formula	system	method	remark	shortest distance to a surface Si atom [Å]	sum of the Bader charges of the cluster atoms [e]	binding energy of the cluster to the surface, relative to the free cluster in the same frozen geometry (positive if bound) [eV]
cluster of 6 Ni atoms on Si(111) with each top Si atom bonded to one CH3	lowest-energy 2D structure, lying flat	r²SCAN+rVV10	may include a change of the surface itself; an atom lies within the surface; the lowest form lies wholly beneath the top layer; the flat form isn't level	2.20	-2.17	19.05